crystal & case & functional & remark & result \\
\hline
breaking of the Si-N bond in a cluster model of SiCN, Si(OH)$_3$-N(CH$_3$)$_2$, on reaction with HF in the aqueous phase & 3 extra explicit H2O, [etchant] = 1 M, associative pathway & ωB97M-V/SMD//B3LYP-D4 & this method missed its lab check & electronic energy of the pre-reaction complex with respect to the separated reactants -85.0 kJ/mol; electronic energy of transition state 1 (silicon–fluorine bond formation) referenced to the infinitely separated reactants -77.6 kJ/mol; ΔE$_{elec}$ of the intermediate (adduct) vs. separated reactants -131.3 kJ/mol; electronic energy of the second transition state (Si–N bond breaking with hydrogen transfer) with respect to the isolated reactants -96.9 kJ/mol; electronic energy of the exit-channel complex relative to the separated-reactant asymptote -140.8 kJ/mol \\
a-InGaZnO$_4$ (low density, 5.53 g/cc) & O atom (bonded to 3 In and 1 Zn at 2.06 to 2.23 Å), sample 4, generated by quenching, no defect introduced & r2SCAN & such values missed their lab check; a learned potential made the glass & ¹⁷O NMR quadrupolar coupling parameter C_Q 4.04 MHz; asymmetry parameter of the nuclear quadrupole interaction 0.50 \\
Si$_4$O$_5$N$_2$ (amorphous) & one NH3 molecule, at rest in the lowest-energy site of one cell, centered 2.41 Å from the nearest atom of the pristine glass, shortest contact H–O 1.53 Å & r²SCAN+rVV10 & a learned potential made the glass; bonds of the glass change & highest harmonic frequency of the guest (host atoms fixed) 3450 cm⁻¹; harmonic vibrational frequency of the guest's 2nd highest mode with the glass atoms frozen 3230 cm⁻¹; 3rd highest harmonic frequency from the guest-only partial Hessian 2910 cm⁻¹; 4th highest guest harmonic frequency in the frozen-host approximation 1640 cm⁻¹; 5th highest guest harmonic frequency in the frozen-host approximation 1590 cm⁻¹; 6th highest guest harmonic frequency in the frozen-host approximation 1420 cm⁻¹ \\
pristine W(110) & reaction Hf(NEtMe)4 → C12H31HfN4* + H* (by C-H scission; Hf(NEtMe)4 = tetrakis(ethylmethylamido)hafnium) at a full inhibitor layer of (dimethylamino)trimethylsilane (bound by SiMe3(NMe2) → SiC5H14N* + ½ H2; 2.0 per nm²), lateral cell area 1.48 nm², under 10 Pa of gas & transition-state theory on rev-vdW-DF2//r²SCAN+rVV10 & not checked against measurements; the inhibitors move aside, over an unknown barrier; with estimated vibrations & log10 of the backward rate constant (s⁻¹) at 250 °C 2.6; log10 of the reaction probability per surface collision at 250 °C -17.4 \\